Calculated properties

wurtzite GaN [P63mc], Mg on Ga's site next to a vacancy of Ga, net spin 3 μB at charge -1 and 2 μB at charge -2
functional: hybrid DFT (HSE06)
remark: the spin is unsure; the pair isn't bound at some charges; such values missed their lab check
Franck–Condon shift dFC in charge state -1, from the geometry of charge state -2: 0.46 eV
Huang-Rhys parameter for charge state -1, from the relaxed geometry of charge state -2: 11
1D effective phonon energy ħΩ, charge -1, -1/-2 CCD: 33 meV
Franck–Condon shift dFC in charge state -2, from the geometry of charge state -1: 0.54 eV
Huang-Rhys parameter for charge state -2, from the relaxed geometry of charge state -1: 12
1D effective phonon energy ħΩ, charge -2, -1/-2 CCD: 37 meV

alpha-aluminium oxide, substitutional silicon impurity at the aluminum site, M_tot = 1 μ_B at q = 0, M_tot = 0 μ_B at q = -1, metastable state at q = -1
functional: HISS
remark: one charge is never the lowest (negative U); such values missed their lab check
Franck–Condon shift dFC in charge state 0, from the geometry of charge state -1: 2.03 eV
Huang-Rhys parameter for charge state 0, from the relaxed geometry of charge state -1: 28
1D effective phonon energy ħΩ, charge 0, 0/-1 CCD: 67 meV
Franck–Condon shift dFC in charge state -1, from the geometry of charge state 0: 1.92 eV
Huang-Rhys parameter for charge state -1, from the relaxed geometry of charge state 0: 27
1D effective phonon energy ħΩ, charge -1, 0/-1 CCD: 64 meV

wurtzite ZnO [P63mc], Bi on Zn's site, net spin 1 μB at charge +2 and 0 μB at charge +1
functional: hybrid DFT (HSE06)
remark: such values missed their lab check
Franck–Condon shift dFC in charge state +2, from the geometry of charge state +1: 0.67 eV
Huang-Rhys parameter for charge state +2, from the relaxed geometry of charge state +1: 15
1D effective phonon energy ħΩ, charge +2, +2/+1 CCD: 39 meV
Franck–Condon shift dFC in charge state +1, from the geometry of charge state +2: 0.72 eV
Huang-Rhys parameter for charge state +1, from the relaxed geometry of charge state +2: 16
1D effective phonon energy ħΩ, charge +1, +2/+1 CCD: 40 meV

ferroelectric orthorhombic hafnium dioxide, substitutional indium impurity at the hafnium site, μ_tot(q = -1) = 0 μB, μ_tot(q = -2) = 1 μB
functional: HISS
remark: one charge is never the lowest (negative U); such values missed their lab check
Franck–Condon shift dFC in charge state -1, from the geometry of charge state -2: 1.44 eV
Huang-Rhys parameter for charge state -1, from the relaxed geometry of charge state -2: 29
1D effective phonon energy ħΩ, charge -1, -1/-2 CCD: 45 meV
1D effective phonon energy ħΩ, charge -2, -1/-2 CCD: 34 meV
emission FWHM at 0 K for hole capture in charge state -2: 0.63 eV

alpha-quartz silicon dioxide [P3_221], pair made of a hydrogen interstitial and a substitutional tin impurity at the silicon site, μ_tot(q = 0) = 1 μB, μ_tot(q = -1) = 0 μB
functional: DFT (r2SCAN)
remark: it has rearranged away from the named sites; such values missed their lab check
Franck–Condon shift dFC in charge state 0, from the geometry of charge state -1: 1.38 eV
Huang-Rhys parameter for charge state 0, from the relaxed geometry of charge state -1: 45
1D effective phonon energy ħΩ, charge 0, 0/-1 CCD: 25 meV
Franck–Condon shift dFC in charge state -1, from the geometry of charge state 0: 1.76 eV
Huang-Rhys parameter for charge state -1, from the relaxed geometry of charge state 0: 57
1D effective phonon energy ħΩ, charge -1, 0/-1 CCD: 26 meV

beta-trisilicon tetranitride [P6_3/m], pair made of a silicon-on-nitrogen antisite and a substitutional aluminum impurity at the silicon site, on N bonded to 3 Si at 1.73 Å on average, magnetization 0 μB per cell at charge +2 and 1 μB per cell at charge +1
functional: DD-r2SCAN
remark: it has rearranged away from the named sites; one charge is never the lowest (negative U); such values missed their lab check
Franck–Condon shift dFC in charge state +2, from the geometry of charge state +1: 1.75 eV
Huang-Rhys parameter for charge state +2, from the relaxed geometry of charge state +1: 41
1D effective phonon energy ħΩ, charge +2, +2/+1 CCD: 39 meV
Franck–Condon shift dFC in charge state +1, from the geometry of charge state +2: 1.70 eV
Huang-Rhys parameter for charge state +1, from the relaxed geometry of charge state +2: 52
1D effective phonon energy ħΩ, charge +1, +2/+1 CCD: 29 meV

sinoite (disilicon dinitride oxide), substitutional chromium impurity at the silicon site, μ_tot(q = 0) = 2 μB, μ_tot(q = -1) = 3 μB
functional: DFT (r2SCAN)
remark: such values missed their lab check
Franck–Condon shift dFC in charge state 0, from the geometry of charge state -1: 1.06 eV
Huang-Rhys parameter for charge state 0, from the relaxed geometry of charge state -1: 21
1D effective phonon energy ħΩ, charge 0, 0/-1 CCD: 42 meV
Franck–Condon shift dFC in charge state -1, from the geometry of charge state 0: 1.07 eV
Huang-Rhys parameter for charge state -1, from the relaxed geometry of charge state 0: 21
1D effective phonon energy ħΩ, charge -1, 0/-1 CCD: 43 meV

2H-aluminium nitride, substitutional tungsten impurity at the aluminum site, μ_tot(q = +2) = 1 μB, μ_tot(q = +1) = 2 μB
functional: DFT (r2SCAN)
remark: such values missed their lab check
Franck–Condon shift dFC in charge state +2, from the geometry of charge state +1: 0.74 eV
Huang-Rhys parameter for charge state +2, from the relaxed geometry of charge state +1: 13
1D effective phonon energy ħΩ, charge +2, +2/+1 CCD: 49 meV
Franck–Condon shift dFC in charge state +1, from the geometry of charge state +2: 0.75 eV
Huang-Rhys parameter for charge state +1, from the relaxed geometry of charge state +2: 13
1D effective phonon energy ħΩ, charge +1, +2/+1 CCD: 48 meV

MgO [Fm-3m], vanadium (V, which isn't a vacancy) on Mg's site, net spin 1 μB at charge +2 and 2 μB at charge +1
functional: DD-r2SCAN
remark: such values missed their lab check
Franck–Condon shift dFC in charge state +2, from the geometry of charge state +1: 1.36 eV
Huang-Rhys parameter for charge state +2, from the relaxed geometry of charge state +1: 17
1D effective phonon energy ħΩ, charge +2, +2/+1 CCD: 76 meV
Franck–Condon shift dFC in charge state +1, from the geometry of charge state +2: 1.40 eV
Huang-Rhys parameter for charge state +1, from the relaxed geometry of charge state +2: 18
1D effective phonon energy ħΩ, charge +1, +2/+1 CCD: 71 meV

β-Ga2O3 [C2/m], S on O's site next to a vacancy of O, on the O site with 3 Ga neighbours at a mean 1.91 Å and the O site with 3 Ga neighbours at a mean 1.91 Å, net spin 0 μB at charge +2 and 1 μB at charge +1, in a metastable form at charge +2
functional: DFT (r2SCAN)
remark: one charge is never the lowest (negative U); such values missed their lab check
Franck–Condon shift dFC in charge state +2, from the geometry of charge state +1: 1.34 eV

indium gallium zinc oxide [P2/m], pair made of the oxygen self-interstitial and the oxygen self-interstitial, cation-ordered cell, M = 1 μB at charge +1, M = 0 μB at charge 0
functional: DFT (r2SCAN)
remark: one charge is never the lowest (negative U); the pair isn't bound at some charges; one charge would lose its carrier to a band; such values missed their lab check
Franck–Condon shift dFC in charge state 0, from the geometry of charge state +1: 1.19 eV

rutile stannic oxide [P4_2/mnm], tin vacancy, M_tot = 0 μ_B at q = 0, M_tot = 1 μ_B at q = -1, metastable state at q = 0
functional: DD-r2SCAN
remark: the same atoms are lower as another defect; a lower electronic state was found; from an extrapolated curve; such values missed their lab check
Franck–Condon shift dFC in charge state -1, from the geometry of charge state 0: 4.49 eV

hexagonal La2O3 [P-3m1], Cr on La's site, net spin 5 μB at charge -2 and 4 μB at charge -3
functional: DFT (r2SCAN)
remark: one charge is never the lowest (negative U); the spin is unsure; it has rearranged away from the named sites; from an extrapolated curve; such values missed their lab check
Franck–Condon shift dFC in charge state -3, from the geometry of charge state -2: 0.97 eV

BN [F-43m], N on B's site, net spin 0 μB at charge 0 and 1 μB at charge -1
functional: DFT (r2SCAN)
remark: a lower electronic state was found; such values missed their lab check
Franck–Condon shift dFC in charge state 0, from the geometry of charge state -1: 1.74 eV
Huang-Rhys parameter for charge state 0, from the relaxed geometry of charge state -1: 18
1D effective phonon energy ħΩ, charge 0, 0/-1 CCD: 91 meV
1D effective phonon energy ħΩ, charge -1, 0/-1 CCD: 76 meV
emission FWHM at 0 K for hole capture in charge state -1: 0.55 eV

tetragonal strontium titanium oxide, substitutional cadmium impurity at the titanium site, μ_tot(q = -1) = 1 μB, μ_tot(q = -2) = 0 μB
functional: hybrid DFT (HSE06)
remark: one charge is never the lowest (negative U); depends on the cell's size; may include a distortion of the host itself; from an extrapolated curve; such values missed their lab check
Franck–Condon shift dFC in charge state -1, from the geometry of charge state -2: 1.26 eV
Huang-Rhys parameter for charge state -1, from the relaxed geometry of charge state -2: 52

zinc-blende GaP [F-43m], Cl on P's site, net spin 1 μB at charge +1 and 0 μB at charge 0
functional: HISS
remark: one charge is never the lowest (negative U); such values missed their lab check
Franck–Condon shift dFC in charge state +1, from the geometry of charge state 0: 1.58 eV
Franck–Condon shift dFC in charge state 0, from the geometry of charge state +1: 0.53 eV